Calculated properties

amorphous InGaZnO4 quenched at 3 K/ps, O atom (neighbours Ga at 1.81 Å (which has 4 O), In at 2.05 Å (5 O), In at 2.13 Å (6 O)), defect-free, melt-quenched sample 7
functional: LAK ΔSCF on r2SCAN geometries
remark: not checked against measurements; a learned potential made the glass
O 1s core-level binding energy shift relative to the O average in the defect-free film: 0.02 eV